Computed values

CsOsF6 [R-3m] / DFT-PBEsol / V/N 18.5 A^3/atom
Cs2HfClBr5 [I4mm] / DFT (r2SCAN) / theoretical density 4.521 g cm⁻³ / ⟨dNN⟩ 2.849 Å / unit cell dimension a 7.705 Å / lattice parameter c 10.88 Å / mean distance d_avg of the 6 nearest atoms from the Hf site 2.585 Å